Computed values

formula  case  functional  result
hexafluoroacetylacetone (enol) adsorbed on bare α-quartz SiO2(0001), closed by siloxane bridges  coverage 0.70 × 10¹⁴ cm⁻², molecular state  r²SCAN+rVV10  d_min(F_ads···Si_surf), nonbonded 3.24 Å
CF4 adsorbed on the clean, buckled-dimer Si(100)-p(2×2) surface  coverage 0.85 × 10¹⁴ cm⁻², molecular state  r²SCAN+rVV10  d_min(F_ads···Si_surf), nonbonded 3.51 Å; maximum change in C–F bond length upon adsorption 0.005 Å